PBEsol on HSE06 geometries gives the Cu_i-Al_Hf associate in baddeleyite-type HfO2 (charge -1, spin 1/2, about C1 symmetry, nucleus: Cu with 2 O at 1.92 to 1.95 Å, 1 Al at 2.53 Å and 3 Hf at 2.60 to 2.84 Å, part of the defect and with the most spin) (remark: not checked against measurements; this charge is never the stable one) a nuclear quadrupole coupling constant e²qQ/h of ⁶³Cu of -37.9 MHz.